DFT results

crystal & symmetry & case & functional & remark & result \\
\hline
Zn2SeS & P-4m2 & - & RPA@r²SCAN & - & energy relative to the composition-weighted average of ZnS and ZnSe in their F-43m forms 11.46 meV atom⁻¹ \\
Na2AuPO4 & I-42m & on the lattice of Na2AgPO4 & PBEsol & - & theoretical band gap 0.44 eV \\
GaAl4SbAs4 & Imm2, #44 & under an applied pressure of 6 GPa & PBEsol & without LO-TO splitting & highest-frequency Γ mode without LO–TO splitting 394 cm^-1 \\
Zr2C & P-31m, #162 & - & rVV10 & - & volume 17.3 A^3/atom \\
ZrRhPdAl & I-4m2, #119 & - & HSE06 & doubtful: it includes the strain energy of another functional's geometry & enthalpy of formation -1.05 eV per atom \\
BaCd2AgSi & I4mm, #107 & - & r²SCAN & - & volume 24.8 A^3/atom \\
CoAuSn4 & P4/mmm, #123 & - & r²SCAN & - & near-Fermi-level density of states (DOS, window half-width ≈ 0.2 eV) 0.437 states/eV per atom; Drude ħω_p (rms average over x, y and z) 4.939 eV; basal-plane Drude plasma energy ħω_p 4.883 eV; intraband plasma energy for polarisation parallel to the c axis 5.049 eV; ρ × λ (directional average) 15.36 10⁻¹⁶ Ω m²; ρλ perpendicular to the c-axis 16.29 10⁻¹⁶ Ω m² \\
WRuPtPd & Pmmm, #47 & - & TM & - & volume 14.6 A^3/atom \\
PdNiSi2 & Pmn21, #31 & - & HSE06 & doubtful: it includes the strain energy of another functional's geometry & enthalpy of formation -0.54 eV per atom \\
TaW2Ru & Pm, #6 & - & r²SCAN+SOC & - & theoretical band gap 0.00 eV \\
NbMoSeTe3 & P3m1, #156 & (0001) plane strained biaxially by +1.5% & r²SCAN+rVV10 & doubtful: two programs disagree under rVV10 & near-Fermi-level density of states (DOS, window half-width ≈ 0.2 eV) 0.269 states/eV per atom \\
Pb2AlNbO6 & I4/m & - & PBEsol & - & stiffness matrix element C33 284.4 GPa; stiffness matrix element C44 104.0 GPa; Poisson's ratio (Voigt–Reuss–Hill average) 0.285; polycrystalline longitudinal sound velocity 5.937 km/s; transverse sound velocity v_t of the polycrystalline aggregate 3.254 km/s; θ_D from elastic constants 472.1 K \\